Relaxed structures from a DFT study of Sn on Ga's site at the As core of the 30° Shockley partial in GaAs (F-43m)

They can include metastable forms and reference structures, such as a clean host or a free molecule. Learned potentials proposed many of the starting structures, and made any amorphous part.

The defect in the dipole's cell (As288Ga287Sn, net moment 1 μB), relaxed in r2SCAN:
576
Lattice="21.4436 -19.6645 0.9696 20.3312 19.6645 -0.8532 0 0 16.0337" pbc="T T T"
As 12.5 9.412 -0.361
Ga 28.725 10.233 -0.285
As 17.199 6.132 -0.185
As 24.153 6.123 -0.152
Ga 19.519 6.941 -0.152
Ga 26.459 6.939 -0.205
As 19.493 9.395 -0.163
As 26.43 9.39 -0.208
Ga 14.837 10.219 -0.233
Ga 21.81 10.209 -0.157
As 14.858 12.678 -0.205
Ga 17.26 3.678 -0.121
Ga 24.219 3.671 -0.099
As 21.813 12.664 -0.12
Ga 17.19 13.487 -0.131
Ga 24.125 13.482 -0.148
As 24.155 15.939 -0.072
Ga 15.164 0.397 0.047
Ga 22.025 0.4 0.043
As 17.251 15.943 -0.044
Ga 19.582 16.773 -0.017
As 12.902 -0.436 0.097
Ga 26.859 -2.856 0.235
Ga 12.954 -2.894 0.274
As 31.643 -3.583 0.394
Ga 10.728 -6.262 0.472
Ga 31.625 -6.062 0.494
As 10.721 -3.855 0.476
As 8.396 -6.998 0.601
Ga 6.126 -2.885 0.73
Ga 33.999 -2.806 0.862
As 6.213 -0.406 0.901
Ga 3.938 0.362 0.961
As 41.216 -0.426 1.103
Ga 38.928 0.411 1.162
As 4.087 2.839 1.207
As 34.16 -0.365 1.28
Sn 6.588 3.668 1.281
As 6.646 6.279 1.374
Ga 34.487 3.747 1.506
As 34.526 6.188 1.536
Ga 9.042 6.959 1.56
Ga 11.343 10.267 1.617
As 11.434 2.793 1.692
As 32.188 2.995 1.675
As 13.694 6.128 1.721
Ga 29.909 6.998 1.672
As 29.892 9.437 1.694
Ga 13.749 3.668 1.794
Ga 27.679 3.679 1.85
As 27.623 6.134 1.791
Ga 16.023 6.945 1.804
As 16.004 9.402 1.785
As 22.963 9.388 1.844
Ga 18.33 10.212 1.838
Ga 25.273 10.201 1.806
As 25.265 12.651 1.839
As 9.519 -0.62 1.911
As 18.433 2.856 1.907
As 25.382 2.855 1.909
Ga 20.745 3.67 1.918
As 20.681 6.122 1.861
Ga 22.994 6.935 1.853
As 18.341 12.668 1.876
Ga 20.662 13.484 1.894
As 23.219 -0.419 2.045
As 30.041 -0.408 1.954
Ga 25.519 0.403 2.007
As 20.709 15.94 1.98
Ga 23.027 16.762 1.962
As 16.268 -0.416 2.098
Ga 11.703 0.356 2.08
Ga 18.566 0.406 2.06
As 18.725 -16.789 2.21
Ga 21.033 -15.955 2.179
As 21.041 -3.684 2.186
Ga 16.396 -2.868 2.209
Ga 23.352 -2.869 2.189
As 21.101 -13.501 2.253
Ga 16.495 -12.667 2.312
Ga 23.415 -12.676 2.263
As 16.501 -10.218 2.333
As 23.446 -10.223 2.289
Ga 18.807 -9.402 2.29
Ga 25.768 -9.406 2.333
As 18.787 -6.951 2.27
As 25.766 -6.952 2.305
Ga 14.15 -6.149 2.345
Ga 21.097 -6.136 2.255
As 14.102 -3.696 2.289
As 28.051 -3.677 2.283
Ga 30.372 -2.819 2.32
Ga 28.093 -6.131 2.377
Ga 32.167 0.655 2.377
As 30.459 -10.237 2.484
Ga 11.876 -9.435 2.463
As 11.859 -6.995 2.489
As 32.797 -6.925 2.535
Ga 9.551 -2.971 2.456
Ga 7.236 -6.197 2.622
As 7.252 -3.757 2.688
Ga 35.14 -6.145 2.758
As 35.191 -3.689 2.844
Ga 37.547 -2.89 2.939
Ga 7.539 0.333 2.908
As 2.83 -0.434 2.981
Ga 0.547 0.412 3.035
As 37.786 -0.436 3.149
Ga 35.504 0.366 3.245
As 7.844 2.773 3.406
As 35.614 2.854 3.46
Ga 10.222 3.604 3.627
As 10.176 6.085 3.606
Ga 33.378 6.99 3.559
Ga 31.083 3.848 3.689
As 31.05 6.262 3.679
Ga 12.51 6.94 3.701
As 12.5 9.413 3.65
Ga 28.738 10.222 3.72
As 14.932 2.847 3.842
As 28.841 2.861 3.841
As 17.193 6.124 3.825
Ga 26.466 6.947 3.8
As 19.491 9.392 3.845
As 26.433 9.397 3.799
Ga 14.834 10.224 3.777
As 14.849 12.686 3.807
As 21.918 2.853 3.931
Ga 17.255 3.669 3.891
Ga 24.22 3.67 3.907
As 24.16 6.123 3.854
Ga 19.515 6.937 3.858
Ga 21.809 10.207 3.852
As 21.815 12.662 3.888
Ga 17.182 13.489 3.883
Ga 24.129 13.478 3.861
As 24.171 15.936 3.94
Ga 22.058 0.402 4.037
Ga 28.913 0.381 3.978
As 17.233 15.944 3.976
Ga 19.561 16.773 3.998
As 19.764 -0.418 4.055
As 26.628 -0.421 4.055
Ga 15.066 0.399 4.085
As 22.164 -16.786 4.182
Ga 17.573 -15.963 4.232
Ga 24.477 -15.94 4.234
As 17.574 -3.69 4.208
As 24.53 -3.69 4.217
Ga 19.874 -2.868 4.179
As 12.752 -0.439 4.181
As 17.637 -13.505 4.298
As 24.575 -13.489 4.273
Ga 19.944 -12.681 4.266
As 19.963 -10.226 4.291
Ga 15.347 -9.409 4.348
Ga 22.277 -9.407 4.291
As 15.326 -6.962 4.332
As 22.265 -6.954 4.268
Ga 17.628 -6.14 4.275
Ga 24.583 -6.141 4.294
Ga 12.938 -2.889 4.296
Ga 26.848 -2.864 4.251
Ga 26.895 -12.656 4.377
As 13.049 -10.24 4.434
As 26.948 -10.203 4.358
As 29.299 -6.927 4.409
As 31.659 -3.581 4.399
Ga 29.29 -9.398 4.465
Ga 10.683 -6.158 4.495
Ga 31.631 -6.061 4.501
As 10.646 -3.695 4.511
As 8.389 -6.997 4.607
Ga 6.157 -2.919 4.737
Ga 34.039 -2.844 4.855
As 6.336 -0.451 4.897
Ga 32.252 0.65 4.86
Ga 4.042 0.407 4.971
As 41.15 -0.425 5.132
Ga 38.862 0.413 5.204
As 4.235 2.87 5.221
As 34.375 -0.431 5.275
Ga 6.573 3.7 5.324
As 6.646 6.155 5.386
Ga 34.508 3.751 5.484
As 34.534 6.19 5.541
As 32.226 2.975 5.638
Ga 8.994 6.942 5.569
Ga 11.333 10.262 5.627
As 11.398 2.783 5.723
As 13.683 6.114 5.735
Ga 29.904 7.003 5.711
As 29.892 9.438 5.715
Ga 13.737 3.648 5.814
Ga 27.671 3.682 5.827
As 27.618 6.137 5.799
Ga 16.016 6.937 5.813
As 16 9.395 5.791
Ga 18.328 10.207 5.846
Ga 25.272 10.194 5.816
As 30.241 -0.35 5.948
As 18.442 2.856 5.912
As 25.376 2.855 5.918
Ga 20.752 3.67 5.925
As 20.684 6.122 5.868
Ga 22.997 6.933 5.858
As 22.962 9.385 5.852
As 25.26 12.643 5.853
As 18.342 12.663 5.881
Ga 20.662 13.482 5.9
Ga 18.602 0.406 6.038
Ga 25.483 0.402 6.044
As 20.71 15.939 5.98
Ga 23.025 16.773 5.959
As 16.315 -0.425 6.055
As 23.195 -0.423 6.069
As 18.706 -16.787 6.225
Ga 21.017 -15.954 6.199
As 21.04 -3.687 6.198
Ga 16.414 -2.877 6.205
Ga 23.349 -2.871 6.201
Ga 11.624 0.365 6.241
As 21.096 -13.498 6.264
Ga 16.501 -12.666 6.317
Ga 23.412 -12.669 6.283
As 16.503 -10.218 6.343
As 23.447 -10.215 6.3
Ga 18.809 -9.403 6.3
As 18.788 -6.953 6.282
As 25.773 -6.939 6.316
Ga 14.165 -6.166 6.342
Ga 21.097 -6.138 6.266
As 14.125 -3.715 6.277
As 28.074 -3.656 6.288
Ga 30.4 -2.781 6.319
Ga 11.881 -9.454 6.444
Ga 25.77 -9.394 6.353
As 11.874 -7.019 6.441
Ga 28.103 -6.115 6.385
As 30.453 -10.25 6.494
As 32.79 -6.929 6.547
Ga 7.233 -6.22 6.637
Ga 9.529 -3.019 6.618
As 7.228 -3.781 6.724
Ga 35.132 -6.145 6.778
As 35.173 -3.687 6.88
As 2.838 -0.422 6.94
Ga 37.523 -2.878 6.96
Ga 0.558 0.419 7.008
Ga 7.339 0.42 6.98
As 9.514 -0.622 7.246
As 37.699 -0.419 7.202
Ga 35.405 0.444 7.335
As 7.759 2.845 7.313
As 35.594 2.901 7.482
Ga 10.155 3.605 7.636
As 10.158 6.085 7.608
Ga 33.374 6.985 7.567
Ga 31.084 3.727 7.676
As 31.07 6.178 7.678
Ga 12.495 6.937 7.708
As 12.496 9.409 7.657
Ga 28.727 10.22 7.732
As 14.956 2.85 7.849
As 28.812 2.884 7.84
As 17.2 6.132 7.832
Ga 26.46 6.935 7.812
As 26.43 9.385 7.809
Ga 14.833 10.216 7.784
As 14.855 12.676 7.812
Ga 28.998 0.441 7.912
As 21.917 2.851 7.942
Ga 17.268 3.68 7.896
Ga 24.221 3.67 7.918
As 24.154 6.121 7.865
Ga 19.52 6.941 7.865
As 19.491 9.394 7.854
Ga 21.808 10.205 7.86
As 21.807 12.66 7.897
Ga 17.187 13.486 7.886
Ga 24.118 13.473 7.87
As 24.137 15.928 7.946
As 26.698 -0.409 8.032
As 17.245 15.941 7.973
Ga 19.574 16.774 8.002
As 12.971 -0.462 8.13
As 19.738 -0.417 8.073
Ga 15.218 0.408 8.058
Ga 22.034 0.4 8.057
As 22.181 -16.784 8.18
Ga 24.507 -15.95 8.198
As 17.569 -3.69 8.221
As 24.539 -3.68 8.225
Ga 19.87 -2.868 8.19
Ga 17.57 -15.957 8.251
As 17.634 -13.5 8.311
As 24.582 -13.495 8.276
Ga 19.943 -12.678 8.278
As 19.966 -10.223 8.301
Ga 22.279 -9.403 8.302
As 15.319 -6.966 8.345
As 22.27 -6.95 8.278
Ga 17.622 -6.142 8.286
Ga 24.588 -6.133 8.303
Ga 12.991 -2.925 8.294
Ga 26.859 -2.856 8.253
Ga 26.913 -12.682 8.351
As 13.034 -10.234 8.445
As 26.949 -10.221 8.363
Ga 15.339 -9.416 8.358
As 29.294 -6.93 8.418
As 31.642 -3.583 8.411
Ga 29.283 -9.401 8.47
Ga 10.736 -6.311 8.484
Ga 31.624 -6.063 8.512
As 10.76 -3.902 8.488
As 8.397 -7.012 8.616
Ga 6.103 -2.91 8.745
Ga 33.998 -2.806 8.879
As 6.136 -0.434 8.906
Ga 3.898 0.437 8.994
As 41.2 -0.426 9.124
Ga 38.917 0.412 9.181
As 4.217 2.883 9.227
As 34.159 -0.365 9.297
Ga 6.579 3.685 9.299
As 6.637 6.145 9.392
Ga 34.485 3.747 9.525
As 34.525 6.187 9.556
Ga 8.983 6.938 9.573
Ga 11.331 10.259 9.634
As 11.433 2.808 9.696
As 32.187 2.995 9.693
As 13.694 6.131 9.736
Ga 29.909 6.994 9.69
As 29.894 9.432 9.713
As 9.589 -0.63 9.789
Ga 13.751 3.674 9.811
As 27.623 6.133 9.808
Ga 16.023 6.947 9.821
As 16.003 9.403 9.801
Ga 25.275 10.2 9.822
As 18.442 2.857 9.922
As 25.383 2.855 9.927
Ga 20.752 3.672 9.934
Ga 27.679 3.678 9.867
As 20.684 6.124 9.877
Ga 22.997 6.936 9.869
As 22.965 9.388 9.86
Ga 18.33 10.213 9.856
As 18.34 12.668 9.892
As 25.268 12.65 9.854
Ga 20.66 13.484 9.912
As 30.04 -0.408 9.971
Ga 25.519 0.403 10.026
As 20.705 15.94 9.995
Ga 23.021 16.768 9.977
As 16.302 -0.419 10.107
As 23.22 -0.418 10.064
Ga 11.778 0.388 10.063
Ga 18.591 0.407 10.073
As 18.721 -16.788 10.228
Ga 21.031 -15.955 10.197
As 21.043 -3.684 10.205
Ga 16.416 -2.873 10.224
Ga 23.354 -2.867 10.207
As 21.1 -13.5 10.271
Ga 16.495 -12.668 10.33
Ga 23.417 -12.678 10.282
As 23.446 -10.223 10.308
Ga 18.807 -9.403 10.308
As 18.789 -6.952 10.29
As 25.765 -6.951 10.324
Ga 21.098 -6.135 10.273
As 14.128 -3.713 10.308
As 28.05 -3.676 10.301
Ga 30.371 -2.819 10.337
As 16.501 -10.22 10.352
Ga 25.769 -9.406 10.353
Ga 14.163 -6.165 10.36
Ga 28.091 -6.13 10.395
Ga 9.566 -3.022 10.423
Ga 32.167 0.655 10.395
As 30.45 -10.252 10.5
Ga 11.882 -9.454 10.478
As 11.874 -7.017 10.5
As 32.793 -6.931 10.552
Ga 7.241 -6.205 10.636
As 7.256 -3.761 10.692
Ga 35.136 -6.148 10.775
Ga 7.501 0.396 10.787
As 35.188 -3.691 10.861
Ga 37.543 -2.891 10.957
As 2.807 -0.428 10.99
Ga 0.53 0.418 11.053
As 37.782 -0.438 11.169
Ga 35.501 0.365 11.265
As 7.809 2.82 11.276
As 35.611 2.854 11.479
Ga 10.185 3.598 11.624
As 10.168 6.081 11.604
Ga 33.378 6.991 11.58
Ga 31.082 3.848 11.708
As 31.05 6.262 11.699
Ga 12.501 6.937 11.714
As 12.498 9.411 11.664
Ga 28.739 10.225 11.738
As 17.197 6.128 11.84
Ga 26.466 6.948 11.818
As 26.435 9.398 11.816
Ga 14.832 10.223 11.793
As 14.848 12.685 11.823
As 14.943 2.854 11.853
As 21.919 2.854 11.95
As 28.841 2.861 11.859
Ga 17.263 3.674 11.905
Ga 24.221 3.671 11.925
As 24.161 6.124 11.872
Ga 19.518 6.94 11.874
As 19.494 9.394 11.861
Ga 21.811 10.209 11.868
As 21.818 12.665 11.903
Ga 17.181 13.488 11.9
Ga 24.133 13.481 11.875
As 24.179 15.938 11.945
Ga 28.912 0.382 11.997
As 17.233 15.944 11.993
Ga 19.561 16.772 12.015
As 12.796 -0.442 12.146
As 19.765 -0.416 12.079
As 26.627 -0.421 12.074
Ga 15.096 0.405 12.076
Ga 22.059 0.403 12.059
As 22.175 -16.784 12.192
Ga 17.57 -15.962 12.249
Ga 24.502 -15.951 12.199
As 17.576 -3.689 12.232
As 24.529 -3.688 12.236
Ga 19.876 -2.867 12.199
As 17.635 -13.504 12.317
As 24.58 -13.496 12.287
Ga 19.943 -12.68 12.282
Ga 26.911 -12.679 12.347
As 19.962 -10.225 12.309
Ga 22.276 -9.405 12.306
As 22.264 -6.953 12.287
Ga 17.628 -6.14 12.294
Ga 24.582 -6.138 12.31
Ga 12.95 -2.895 12.297
Ga 26.847 -2.863 12.269
As 26.949 -10.219 12.369
Ga 15.347 -9.409 12.368
As 15.327 -6.962 12.356
As 29.298 -6.93 12.425
As 31.658 -3.582 12.416
As 13.049 -10.24 12.458
Ga 29.285 -9.402 12.476
Ga 10.689 -6.165 12.489
Ga 31.629 -6.063 12.517
As 10.659 -3.703 12.489
As 8.392 -6.994 12.625
Ga 6.167 -2.911 12.742
As 6.372 -0.445 12.831
Ga 34.038 -2.845 12.872
Ga 4.066 0.402 12.947
Ga 32.252 0.651 12.878
As 41.147 -0.427 13.151
Ga 38.86 0.413 13.224
As 4.241 2.864 13.214
Ga 6.583 3.678 13.246
As 34.374 -0.432 13.295
As 6.652 6.138 13.379
Ga 34.508 3.753 13.503
As 34.534 6.192 13.562
Ga 8.996 6.935 13.57
Ga 11.333 10.26 13.641
As 11.42 2.799 13.7
As 32.226 2.975 13.656
As 13.69 6.123 13.746
Ga 29.903 7.008 13.729
As 29.891 9.444 13.734
Ga 13.746 3.66 13.822
Ga 27.67 3.684 13.845
As 27.618 6.139 13.817
Ga 16.02 6.943 13.829
As 16.004 9.4 13.807
Ga 25.273 10.2 13.832
As 18.44 2.857 13.93
As 25.376 2.856 13.936
Ga 20.75 3.671 13.943
As 20.685 6.123 13.885
Ga 22.997 6.935 13.875
As 22.964 9.387 13.868
Ga 18.331 10.21 13.862
As 25.264 12.649 13.868
As 18.346 12.665 13.897
Ga 20.666 13.483 13.916
As 30.241 -0.35 13.965
As 20.718 15.939 13.994
Ga 23.036 16.766 13.969
As 16.296 -0.418 14.078
As 23.192 -0.421 14.09
Ga 11.613 0.371 14.141
Ga 18.587 0.407 14.058
Ga 25.481 0.403 14.063
As 18.707 -16.788 14.239
Ga 21.018 -15.954 14.2
As 21.038 -3.685 14.22
Ga 16.403 -2.87 14.222
Ga 23.348 -2.87 14.22
As 21.096 -13.499 14.279
Ga 16.5 -12.664 14.336
Ga 23.412 -12.67 14.282
As 23.447 -10.216 14.314
Ga 18.808 -9.401 14.318
As 18.785 -6.95 14.303
As 25.773 -6.94 14.329
Ga 21.095 -6.136 14.285
As 14.111 -3.702 14.3
As 28.074 -3.657 14.305
Ga 30.4 -2.782 14.335
As 16.502 -10.216 14.364
Ga 25.77 -9.395 14.353
Ga 14.156 -6.154 14.36
Ga 28.103 -6.116 14.4
As 30.454 -10.255 14.505
Ga 11.877 -9.437 14.463
As 11.863 -6.998 14.461
As 32.791 -6.93 14.563
Ga 9.541 -2.985 14.576
Ga 7.235 -6.201 14.655
As 7.241 -3.762 14.732
Ga 35.132 -6.146 14.794
As 35.174 -3.688 14.897
As 2.864 -0.431 14.93
Ga 7.409 0.352 14.93
Ga 37.525 -2.879 14.977
As 9.591 -0.616 15.034
Ga 0.577 0.412 15.016
As 37.701 -0.419 15.222
As 7.848 2.799 15.202
Ga 35.407 0.444 15.353
As 35.597 2.901 15.499
Ga 10.227 3.604 15.647
As 10.169 6.083 15.615
Ga 33.371 6.994 15.585
Ga 31.084 3.73 15.693
As 31.069 6.181 15.695
Ga 12.507 6.94 15.723
Ga 28.998 0.441 15.929
As 14.948 2.847 15.863
As 28.813 2.885 15.857
As 26.699 -0.409 16.049
As 21.914 2.852 15.96
As 19.725 -0.416 16.095
As 22.174 -16.788 16.187
Ga 24.489 -15.944 16.159
As 17.556 -3.683 16.24
As 24.54 -3.682 16.241
Ga 19.86 -2.866 16.208
Ga 17.574 -15.957 16.265
As 17.636 -13.501 16.328
As 24.578 -13.494 16.286
Ga 19.944 -12.678 16.292
Ga 26.9 -12.667 16.311
As 19.966 -10.224 16.317
Ga 22.279 -9.404 16.315
As 22.27 -6.951 16.294
Ga 17.614 -6.136 16.304
Ga 24.589 -6.135 16.318
As 26.949 -10.211 16.37
Ga 15.335 -9.407 16.376
As 15.31 -6.956 16.365
As 29.295 -6.931 16.434
As 13.029 -10.222 16.464
Ga 29.289 -9.402 16.479
